First-principles data

A (110) slab of RuNiAl2 (space group P4/mmm) (film thickness 12.6 Å) was studied in r²SCAN, where its density of states within about 0.2 eV of the Fermi level equals 0.443 states/eV per atom.

Within WC, a (111) slab of L12 AuAg3 (film thickness 9.6 Å) (remark: doubtful) is found to have a density of states within about 0.2 eV of the Fermi level of 0.235 states/eV per atom.

A neutral C interstitial in Cu2FeSnSe4 (space group I-42m) (32-atom cell) was studied in PBEsol, where its density of states within about 0.4 eV of the Fermi level equals 0.434 states/eV per atom, its spin polarisation near the Fermi level equals 0.31 % and its largest spin moment on one atom equals 2.927 μB.

Within LDA, a neutral Ga-on-In antisite (Ga_In) in GaAl2InO6 (space group R3) (40 atoms/cell) is found to have a calculated widest gap near the Fermi level of 3.207 eV and a calculated gap between filled and empty levels of 3.207 eV.